| Formula | Symmetry | Theory | CBM spin splitting (G0W0+SOC, HSE06 starting point) [eV] | QP band gap E$_g$ (G0W0/HSE06, with SOC) [eV] | HSE06+G0W0+SOC energy of the lowest empty d level relative to the conduction band minimum [eV] |
|---|---|---|---|---|---|
| manganese ferrite | Imma, #74 | spin-polarised G₀W₀@HSE06 (with PBEsol+U's spin-orbit coupling added) | 0.79 | 1.85 | 0.00 |
| MnVO4 | Imma | spin-polarised G₀W₀@HSE06 (with PBEsol+U's spin-orbit coupling added) | 0.00 | 3.02 | 0.00 |
| wolframite-type manganese molybdate | P2/c, #13 | spin-polarised G₀W₀@HSE06 (with r2SCAN+U's spin-orbit coupling added) | 0.00 | 2.85 | 0.00 |
| CoAl2O4 | Fd-3m | spin-polarised G₀W₀@HSE06 (with r2SCAN+U's spin-orbit coupling added) | 0.00 | 6.13 | 0.51 |
| VSi$_2$O$_6$ | C2/c, #15 | spin-polarised G₀W₀@HSE06 (with r2SCAN+U's spin-orbit coupling added) | 0.60 | 3.52 | 0.00 |